Computed values

Q: What does r2SCAN give for monoclinic Gd2O3 (C2/m)?
A: The specific heat c at room temperature is 0.292 kJ/(kg K).